MS1 gives ZnN6 (#5) (ε_biax = -2.4% in the (001) plane, all other strains zero) a calculated direct gap Eg,dir of 3.809 eV.